{"formula": "La2MnH6", "sg": "Fm-3m", "xc": "a test of r²SCAN's magnetic order (no splitting calculated)", "remark": "not an altermagnet", "HSE06-calculated average altermagnetic (AM) splitting of opposite-spin bands [eV]": 0.000}
{"formula": "Sn₃Mn₂O₈", "sg": "C2/m, monoclinic", "xc": "a test of r²SCAN's magnetic order (no splitting calculated)", "remark": "not an altermagnet", "HSE06-calculated average altermagnetic (AM) splitting of opposite-spin bands [eV]": 0.000}
{"formula": "α-V₂Sr₂O₇", "xc": "a test of r²SCAN+U's magnetic order (no splitting calculated)", "remark": "not an altermagnet", "HSE06-calculated average altermagnetic (AM) splitting of opposite-spin bands [eV]": 0.000}
{"formula": "TaCeSr₂O₆", "sg": "C2/m, monoclinic", "xc": "a test of r²SCAN+U's magnetic order (no splitting calculated)", "remark": "not an altermagnet", "HSE06-calculated average altermagnetic (AM) splitting of opposite-spin bands [eV]": 0.000}
{"formula": "IrMg₂CuO₆", "sg": "P2₁/c, monoclinic", "xc": "HSE", "HSE06-calculated average altermagnetic (AM) splitting of opposite-spin bands [eV]": 0.086}
{"formula": "Ni₇Na₂O₁₄", "sg": "P1̄, triclinic", "xc": "a test of r²SCAN+U's magnetic order (no splitting calculated)", "remark": "not an altermagnet", "HSE06-calculated average altermagnetic (AM) splitting of opposite-spin bands [eV]": 0.000}
{"formula": "CoTe₂O₅", "sg": "Pnma, orthorhombic", "xc": "HSE", "HSE06-calculated average altermagnetic (AM) splitting of opposite-spin bands [eV]": 0.0119}
{"formula": "MoCa₂O₄", "sg": "Pbca, orthorhombic", "xc": "HSE", "HSE06-calculated average altermagnetic (AM) splitting of opposite-spin bands [eV]": 0.023}
{"formula": "Cu₂C₃N₆H₆Br₂", "sg": "P2₁/m, monoclinic", "xc": "a test of r²SCAN+rVV10's magnetic order (no splitting calculated)", "remark": "not an altermagnet", "HSE06-calculated average altermagnetic (AM) splitting of opposite-spin bands [eV]": 0.000}
{"formula": "MoLaO₃", "sg": "Pnma, orthorhombic", "xc": "HSE", "HSE06-calculated average altermagnetic (AM) splitting of opposite-spin bands [eV]": 0.012}
{"formula": "Cu(CO₃)(OH)", "sg": "P6₃/m, hexagonal", "xc": "a test of r²SCAN+rVV10's magnetic order (no splitting calculated)", "remark": "not an altermagnet", "HSE06-calculated average altermagnetic (AM) splitting of opposite-spin bands [eV]": 0.000}
{"formula": "GeV4Se4S4", "sg": "F-43m", "xc": "a test of r²SCAN's magnetic order (no splitting calculated)", "remark": "not an altermagnet", "HSE06-calculated average altermagnetic (AM) splitting of opposite-spin bands [eV]": 0.000}
{"formula": "Ni₂MgF₆", "sg": "P3̄1m, trigonal", "xc": "a test of r²SCAN+U's magnetic order (no splitting calculated)", "remark": "not an altermagnet", "HSE06-calculated average altermagnetic (AM) splitting of opposite-spin bands [eV]": 0.000}
{"formula": "MoYO₃", "sg": "Pnma, orthorhombic", "xc": "HSE", "HSE06-calculated average altermagnetic (AM) splitting of opposite-spin bands [eV]": 0.017}
{"formula": "MnMgLa₂Sr₂O₈", "sg": "Pmm2, orthorhombic", "xc": "a test of r²SCAN's magnetic order (no splitting calculated)", "remark": "not an altermagnet", "HSE06-calculated average altermagnetic (AM) splitting of opposite-spin bands [eV]": 0.000}
{"formula": "NiGeO₂", "sg": "P2₁, monoclinic", "xc": "a test of r²SCAN+U's magnetic order (no splitting calculated)", "remark": "not an altermagnet", "HSE06-calculated average altermagnetic (AM) splitting of opposite-spin bands [eV]": 0.000}